Computed values

crystal; space group; system; method; remark; result
HfZrMo; I4mm, #107; (1 0 0) surface plane, 6.7 Å film; PBEsol; -; density of electronic states g(E) within roughly 0.2 eV on either side of the Fermi level 1.458 states/eV per atom
NiBi2O6; P42/mnm, #136; -; PET-OMat-S (machine-learned potential); without LO-TO splitting; ω_max(Γ) 621 cm⁻¹